DFT results

- HfCu2Te2S in C2/m, F-on-Te substitution (F_Te), site 4i at 0.07 0 0.79: r2SCAN with HSE06 band edges (+/0) CTL above the VBM 0.38 eV, (+/0) CTL below the CBM 0.03 eV
- Rb2TbScTe4 in P2/m, Mg on Sc's site: r2SCAN+rVV10 with HSE06 band edges (remark: further charges may be stable; 4f levels left out) (0/−) CTL above the VBM 0.07 eV, (0/−) CTL below the CBM 1.65 eV